Compound	Symmetry	Case	Method	Remark	Phonon frequency at the scattering resonance [THz]
C	Fd-3m	Cr on C's site, neutral, 2 unpaired electrons	HSE06 (partly with r2SCAN force constants) + T-matrix	not checked against measurements; leaves out scattering by the defect's spin or reorientation; from a small supercell, whose images affect the defect strongly	7.1
4H-SiC	P6_3mc	Sb(C) center, 4H polytype, hexagonal (h) C site, charge +1	HSE06 (partly with r2SCAN force constants) + T-matrix	not checked against measurements; the defect's scattering is probably a little low; a weak resonance can come from the cell's size; from a small supercell, whose images affect the defect strongly	4.1
sapphire (Al2O3)	-	Ce(Al) center, charge +1	r2SCAN + T-matrix	not checked against measurements; the defect's scattering is probably a little low; a weak resonance can come from the cell's size	3.0
zinc-blende GeSi	-	N(Ge) center, ordered model, neutral, 1 unpaired electron, N relaxed off the site	PBEsol (partly with r2SCAN force constants) + T-matrix	not checked against measurements; leaves out scattering by the defect's spin or reorientation; from a small supercell, whose images affect the defect strongly; the real, disordered material conducts heat much less well	4.4
β-Si3N4	-	Nb(Si) center, charge +1	PBEsol (partly with r2SCAN force constants) + T-matrix	not checked against measurements; the defect's scattering is probably a little low; a weak resonance can come from the cell's size; this method makes the pure crystal's conductivity far too high	4.2
alpha-Ge	-	As(i) center, charge -1	PBEsol (partly with r2SCAN force constants) + T-matrix	not checked against measurements; from a small supercell, whose images affect the defect strongly; the host's gap nearly or wholly closes in this functional	1.3
diamond cubic Si	-	Al(i) center, charge +1	HSE06 (partly with r2SCAN force constants) + T-matrix	not checked against measurements; from a small supercell, whose images affect the defect strongly	7.1
wurtzite GaN	P6_3mc	Bi(Ga) center, neutral	r2SCAN + T-matrix	not checked against measurements	2.1
zinc-blende GaAs	F-43m	P on Ga's site, neutral	HSE06 (partly with r2SCAN force constants) + T-matrix	not checked against measurements; from a small supercell, whose images affect the defect strongly; the force constants are rough	1.3
cubic BN	F-43m	Mg(B) center, charge -1	r2SCAN + T-matrix	not checked against measurements; the defect's scattering is probably a little low; a weak resonance can come from the cell's size	9.2
MgO	Fm-3m	interstitial F, charge -1	HSE06 (partly with r2SCAN force constants) + T-matrix	not checked against measurements; the defect's scattering is probably a little low; a weak resonance can come from the cell's size	1.9
2H-AlN	-	Ce(Al) center, charge +1	PBEsol (partly with r2SCAN force constants) + T-matrix	not checked against measurements; the defect's scattering is probably a little low; a weak resonance can come from the cell's size	2.4